First-principles data

## β-Si3N4(0001) with 6.0 surface NH2 and 6.0 surface NH species per square nanometre, reaction Hf-N-H* + AlMe3 → Hf-N-AlMe2* + CH4 (next cycle's ligand exchange; following N-H* + HfCl4 → N-HfCl3* + HCl and then N-HfCl3* + NH3 → N-HfCl2(NH2)* + HCl and then N-HfCl2(NH2)* + NH3 → N-HfCl(NH2)2* + HCl and then N-HfCl(NH2)2* + NH3 → N-Hf(NH2)3* + HCl; the grafted Hf is bonded to one N and two NH2 of the surface), 1.50 nm² cell
r2SCAN+rVV10 results
length of the new Al-N bond in the product: 1.86 Å